r2SCAN+rVV10 gives the reaction Si-O + HCl → Si-Cl + H-O of one molecule with one Si-O bond in amorphous SiO2 (densified) (at one 1.64 Å bond picked for a low transition state, with the attacked Si bonded to 4 O, and the leaving O to 2 Si at an angle of 133° to the bond) (remark: barely checked against measurements; the glass is a bond-switching model; probably about 0.2 eV too low, to judge by coupled cluster on molecules; a higher saddle may lie on the way) a saddle-point energy (isolated molecule + pristine glass taken as zero) of 0.62 eV and an activation energy relative to the molecule's lowest-energy state next to the bond of 0.62 eV.